{"formula": "monoclinic ZrO2", "sg": "P21/c", "case": "Pb on Zr's site, charge -1, spin 1/2, about C1 symmetry, nucleus: O with 2 Zr at 2.03 to 2.06 Å and 1 Pb at 2.30 Å, 2.3 Å from the atom with the most spin", "xc": "r²SCAN on HSE06 geometries", "remark": "this charge is never the stable one; in a test radical the isotropic part was over 25% off the all-electron value", "isotropic ¹⁷O HFCC [MHz]": -22.2, "anisotropic ¹⁷O hyperfine coupling constant b (A∥ = a + 2b) [MHz]": -9.86}
{"formula": "sapphire (aluminium oxide)", "case": "gallium-zirconium pair (GaAl–ZrAl), charge 0, spin 1/2, about C1 symmetry, nucleus: O with 3 Al at 1.80 to 1.96 Å and 1 Zr at 2.07 Å, 2.07 Å from the atom with the most spin", "xc": "DD-PBE0 on HSE06 geometries", "remark": "this charge is never the stable one", "isotropic ¹⁷O HFCC [MHz]": -0.99, "anisotropic ¹⁷O hyperfine coupling constant b (A∥ = a + 2b) [MHz]": -6.16, "¹⁷O nuclear quadrupole coupling e²Qq/h [MHz]": 2.33, "atomic spin population (Voronoi partitioning) [electrons]": 0.066}
{"formula": "o-hafnium dioxide", "sg": "No. 29", "case": "tungsten replacing hafnium (WHf), charge -1, spin 3/2, about C1 symmetry, nucleus: O with 2 Hf at 2.09 to 2.11 Å and 1 W at 2.13 Å, 2.13 Å from the atom with the most spin", "xc": "DD-PBE0 on HSE06 geometries", "remark": "the electron may be partly the host's own", "isotropic ¹⁷O HFCC [MHz]": 1.64, "anisotropic ¹⁷O hyperfine coupling constant b (A∥ = a + 2b) [MHz]": 1.55, "¹⁷O nuclear quadrupole coupling e²Qq/h [MHz]": 2.19, "atomic spin population (Voronoi partitioning) [electrons]": 0.092}
{"formula": "zircon-type hafnium orthosilicate", "case": "aluminum-phosphorus pair (AlSi–PSi), charge +1, spin 1/2, about Cs symmetry, nucleus: O with 1 Al at 1.81 Å and 2 Hf at 2.20 to 2.33 Å, with the most spin", "xc": "HSE06 hybrid DFT", "isotropic ¹⁷O HFCC [MHz]": -47.9, "anisotropic ¹⁷O hyperfine coupling constant b (A∥ = a + 2b) [MHz]": -125, "¹⁷O nuclear quadrupole coupling e²Qq/h [MHz]": -14.5, "EFG asymmetry parameter η": 0.18, "atomic spin population (Voronoi partitioning) [electrons]": 0.844, "site-projected net spin of s character (PAW sphere) [electrons]": 0.012}
{"formula": "MgO", "sg": "Fm-3m", "case": "Li on Mg's site next to Na on Mg's site, charge -1, spin 1/2, about Cs symmetry, nucleus: O with 6 Mg at 2.11 to 2.17 Å, 2.7 Å from the atom with the most spin", "xc": "PBEsol on HSE06 geometries", "remark": "HSE06, which gave the structure, may spread the hole too far", "isotropic ¹⁷O HFCC [MHz]": -8.21, "anisotropic ¹⁷O hyperfine coupling constant b (A∥ = a + 2b) [MHz]": -19.3, "¹⁷O nuclear quadrupole coupling e²Qq/h [MHz]": -2.01, "atomic spin population (Voronoi partitioning) [electrons]": 0.124}
{"formula": "cubic yttrium(III) oxide", "sg": "No. 206", "case": "nitrogen-silicon pair (NO–SiY), charge -1, spin 1/2, on the Y site with 6 O at a mean 2.28 Å, about C1 symmetry, nucleus: O with 4 Y at 2.22 to 2.38 Å, 2.38 Å from the atom with the most spin", "xc": "DD-PBE0 on HSE06 geometries", "remark": "this charge is never the stable one", "isotropic ¹⁷O HFCC [MHz]": -17.9, "anisotropic ¹⁷O hyperfine coupling constant b (A∥ = a + 2b) [MHz]": -3.20, "¹⁷O nuclear quadrupole coupling e²Qq/h [MHz]": -0.97, "atomic spin population (Voronoi partitioning) [electrons]": 0.062}
{"formula": "ordered Hf0.5Zr0.5O2", "sg": "No. 7", "case": "gallium-hydrogen pair (Ga_Hf–H_i), polar orthorhombic phase, Hf and Zr in alternate (001) planes, charge -1, spin 1/2, about C1 symmetry, nucleus: O with 1 Ga at 1.87 Å, 1 Hf at 2.08 Å and 1 Zr at 2.13 Å, 1.87 Å from the atom with the most spin", "xc": "r²SCAN on HSE06 geometries", "remark": "this charge is never the stable one; in a test radical the isotropic part was over 25% off the all-electron value", "isotropic ¹⁷O HFCC [MHz]": -57.4, "anisotropic ¹⁷O hyperfine coupling constant b (A∥ = a + 2b) [MHz]": -8.98}
{"formula": "α-quartz silicon dioxide", "case": "zirconium-zirconium pair (ZrSi–ZrSi), charge -1, spin 1/2, about C1 symmetry, nucleus: O with 1 Si at 1.59 Å and 1 Zr at 1.97 Å, 1.97 Å from the atom with the most spin", "xc": "DD-PBE0 on HSE06 geometries", "remark": "a lower, rearranged state exists", "isotropic ¹⁷O HFCC [MHz]": -11.2, "anisotropic ¹⁷O hyperfine coupling constant b (A∥ = a + 2b) [MHz]": -2.12, "¹⁷O nuclear quadrupole coupling e²Qq/h [MHz]": -2.76, "atomic spin population (Voronoi partitioning) [electrons]": 0.018}
{"formula": "zircon-type ZrSiO4", "case": "fluorine-nitrogen pair (FO–NO), charge +1, spin 1/2, about Cs symmetry, nucleus: O with 1 Si at 1.63 Å and 2 Zr at 2.12 to 2.33 Å, 2.99 Å from the atom with the most spin, mean of 2 alike", "xc": "r²SCAN on HSE06 geometries", "remark": "in a test radical the isotropic part was over 25% off the all-electron value", "isotropic ¹⁷O HFCC [MHz]": -4.48, "anisotropic ¹⁷O hyperfine coupling constant b (A∥ = a + 2b) [MHz]": -2.44}
{"formula": "hexagonal La2O3", "sg": "P-3m1", "case": "Al on La's site next to interstitial O, charge +1, spin 1/2, about C1 symmetry, nucleus: O with 1 Al at 1.83 Å and 3 La at 2.49 to 2.58 Å, 2.4 Å from the atom with the most spin", "xc": "r²SCAN on HSE06 geometries", "remark": "in a test radical the isotropic part was over 25% off the all-electron value", "isotropic ¹⁷O HFCC [MHz]": -29.9, "anisotropic ¹⁷O hyperfine coupling constant b (A∥ = a + 2b) [MHz]": -22.5}
{"formula": "wurtzite ZnO", "sg": "P63mc", "case": "Mo on Zn's site, charge +3, spin 1/2, about Cs symmetry, nucleus: O with 4 Zn at 1.94 to 1.98 Å, 4.02 Å from the atom with the most spin, mean of 2 alike", "xc": "HSE06 hybrid DFT", "isotropic ¹⁷O HFCC [MHz]": -2.27, "anisotropic ¹⁷O hyperfine coupling constant b (A∥ = a + 2b) [MHz]": -0.52, "atomic spin population (Voronoi partitioning) [electrons]": 0.002, "integrated p spin density inside the atomic PAW sphere [electrons]": 0.002}
{"formula": "beta-gallia", "case": "beryllium-germanium pair (BeGa–GeGa), charge +1, spin 1/2, on the Ga site with 4 O at a mean 1.84 Å and the Ga site with 4 O at a mean 1.84 Å, about C1 symmetry, nucleus: O with 1 Be at 1.90 Å and 2 Ga at 2.09 to 2.12 Å, with the most spin", "xc": "r²SCAN on HSE06 geometries", "remark": "in a test radical the isotropic part was over 25% off the all-electron value", "isotropic ¹⁷O HFCC [MHz]": -103, "anisotropic ¹⁷O hyperfine coupling constant b (A∥ = a + 2b) [MHz]": -124}
{"formula": "GaP (gallium(III) phosphide)", "case": "oxygen-zinc pair (OP–ZnGa), charge -1, spin 1/2, about Cs symmetry, nucleus: O with 2 Ga at 1.94 Å and 1 Zn at 2.12 Å, part of the defect, 2.75 Å from the atom with the most spin", "xc": "PBEsol on HSE06 geometries", "remark": "this charge is never the stable one", "isotropic ¹⁷O HFCC [MHz]": -180, "anisotropic ¹⁷O hyperfine coupling constant b (A∥ = a + 2b) [MHz]": -7.28, "¹⁷O nuclear quadrupole coupling e²Qq/h [MHz]": 4.72, "atomic spin population (Voronoi partitioning) [electrons]": 0.100}
{"formula": "tetragonal SrTiO3", "sg": "I4/mcm", "case": "Hg on Ti's site, charge -1, spin 1/2, about C1 symmetry, nucleus: O with 1 Ti at 1.87 Å, 1 Hg at 2.12 Å and 3 Sr at 2.54 to 3.04 Å, 2.12 Å from the atom with the most spin, mean of 2 alike", "xc": "r²SCAN on HSE06 geometries", "remark": "this charge is never the stable one; some of the distortion may be the host's own; in a test radical the isotropic part was over 25% off the all-electron value", "isotropic ¹⁷O HFCC [MHz]": -57.2, "anisotropic ¹⁷O hyperfine coupling constant b (A∥ = a + 2b) [MHz]": -23.1}
{"formula": "anatase TiO2", "sg": "I41/amd", "case": "Al on Ti's site next to N on O's site, charge +1, spin 1/2, about Cs symmetry, nucleus: O with 3 Ti at 1.92 to 1.99 Å, 3.68 Å from the atom with the most spin, mean of 2 alike", "xc": "r²SCAN on HSE06 geometries", "remark": "in a test radical the isotropic part was over 25% off the all-electron value", "isotropic ¹⁷O HFCC [MHz]": -2.74, "anisotropic ¹⁷O hyperfine coupling constant b (A∥ = a + 2b) [MHz]": -1.18}